Computed values

DFT-PBE gives Ni3Ag3In2 [Pm, #6] an energy of formation of 0.06 eV/atom.